First-principles data

[GGA-PBEsol] lanthanum zinc germanide (La2ZnGe) in No. 225 (remark: without LO-TO splitting): maximum zone-center phonon frequency (no LO-TO splitting) = 139 cm-1
[GGA-PBEsol] LiBiS2 in R-3m, -0.75% biaxial strain in the (0001) plane: low-frequency dielectric constant = 62.2
[HSE06 hybrid DFT] intermetallic VCrNi8 in No. 83, +1.2% isotropic strain within the (001) plane: atomic volume = 10.7 A^3/atom
[r2SCAN meta-GGA] GdGaAl3 in Fmm2: net spin moment = 1.46 Bohr magnetons per atom